Computed values

We ran HSE06 hybrid DFT on orthorhombic CaTcO3 (Pnma, #62) and found that its calculated least direct gap is 2.62 eV. When K3SmSb2 (Ia-3) is calculated with HSE06 hybrid DFT (remark: 4f levels left out), the calculated least direct gap is 1.98 eV and the calculated band gap with spin-orbit coupling is 1.89 eV. We ran HSE06 hybrid DFT on monoclinic silicon sesquitelluride (Si2Te3) (C2/c, #15) and found that its calculated least direct gap is 2.07 eV and its calculated band gap with spin-orbit coupling is 1.69 eV. Experimentally, Si2Te3 (P-31c) has a band gap of 2.2 eV. When tetragonal Cs2ZnGe4S10 (I-4, #82) is calculated with HSE06 hybrid DFT, the calculated least direct gap is 3.94 eV, the density is 2.97 g/cm³ and the energy above competing phases is 8 meV/atom. When triclinic KCu2Cl4F (P-1, #2) is calculated with r2SCAN meta-GGA, the calculated least direct gap is 0.20 eV. We ran HSE06 hybrid DFT on orthorhombic PtSc2ZrO6 (Cmmm, #65) and found that its calculated least direct gap is 2.20 eV and its calculated band gap with spin-orbit coupling is 1.96 eV. We ran PBE0 on Li4Mn(O2)3 (R3c) and found that its calculated least direct gap is 4.20 eV and its density is 2.81 g/cm³. We ran r2SCAN meta-GGA on LaScHfO5 (Fddd) and found that its calculated least direct gap is 4.39 eV. When trigonal CuMgCoO3 (P3m1, #156) is calculated with r2SCAN+U, the calculated least direct gap is 1.61 eV. When orthorhombic Hf2ON2 (Immm, #71) is calculated with HSE06 hybrid DFT, the calculated least direct gap is 1.91 eV, the density is 9.79 g/cm³ and the energy above competing phases is 132 meV/atom. We ran r2SCAN meta-GGA on orthorhombic Sr3WP4 (Pnma, #62) and found that its calculated least direct gap is 0.83 eV. When monoclinic GeSe2S (Cc, #9) is calculated with HSE06 hybrid DFT, the calculated least direct gap is 2.58 eV. When orthorhombic AgCuFeCrO4 (Pmc21, #26) is calculated with r2SCAN+U, the calculated least direct gap is 1.31 eV. When orthorhombic ScZr3N5 (Cmcm, #63) (without spin polarization) is calculated with r2SCAN meta-GGA, the calculated least direct gap is 0.88 eV. We ran r2SCAN meta-GGA on monoclinic AgIrS2 (P21/m, #11) and found that its calculated least direct gap is 1.28 eV. We ran HSE06 hybrid DFT on monoclinic K2CrSe3 (C2/c, #15) and found that its calculated least direct gap is 0.46 eV.